Calculated properties

## ZnGaAlTe$_4$ (I$\bar{4}$, No. 82)
r2SCAN results
atomic volume: 31.0 A^3/atom

## TiTaS$_4$ (P312, No. 149)
r²SCAN+rVV10 results
formation energy: -1.36 eV/atom

## hexagonal Mn5Si3 (P63/mcm)
r2SCAN results
formation energy: -0.38 eV/atom
experimental value: formation enthalpy -48 kcal/mol, or -0.26 eV/atom (D88, 298 K)

## Be$_5$Ga$_2$Te$_8$ (I$\bar{4}$m2, No. 119)
r2SCAN results
ρ: 5.23 g/cm3
decomposition energy (negative if stable): 27 meV atom⁻¹
atomisation energy per atom: 3.28 eV/atom

## AgGaCl$_6$ (P2/c, No. 13)
r²SCAN+rVV10 results
magnetic moment: 0.00 μB/atom

## ZrCuGe (Pnma, No. 62)
r2SCAN results
modulus of elasticity in shear: 79 GPa
Young modulus: 200 GPa

## NaLi5(CO3)3 (C2)
HSE06 results
calculated minimum direct energy gap: 6.60 eV
ρ: 2.09 g/cm3
decomposition energy (negative if stable): 20 meV atom⁻¹

## RbO$_3$ (Amm2, No. 38)
r2SCAN results
largest local moment: 0.30 Bohr magnetons
magnetic polarization J: 0.00 T
energy of the lowest non-ferromagnetic order relative to the ferromagnetic state: -1 meV per magnetic atom

## MnFe$_2$P (I$\bar{4}$, No. 82)
PBE results
magnetic moment: 1.36 μB/atom

## FeSc$_2$AlO$_6$ (Pmn2$_1$, No. 31)
r²SCAN+U results
formation energy: -3.22 eV/atom

## full-Heusler YPd$_2$Sn, (110) surface
r2SCAN results
vacuum work function: 3.45 eV

## NiP$_2$ (Pnnm, No. 58)
r2SCAN results
modulus of elasticity in shear: 102.4 GPa
Young modulus: 251 GPa

## KCuHfS$_3$ (Cmcm, No. 63)
r2SCAN results
ρ: 4.89 g/cm3
decomposition energy (negative if stable): -74 meV atom⁻¹
atomisation energy per atom: 4.81 eV/atom

## Fe$_3$OsO$_8$ (P$\bar{3}$m1, No. 164)
r²SCAN+U results
ρ: 6.29 g/cm3
decomposition energy (negative if stable): 129 meV atom⁻¹
density of states at the Fermi level: 0.24 per eV per atom

## Cs$_3$LiPb$_4$ (Cmcm, No. 63)
r2SCAN results
atomic volume: 49.9 A^3/atom

## cubic double perovskite Ba$_2$ZnUO$_6$
r²SCAN+U results
calculated E$_{gap}$: 2.23 eV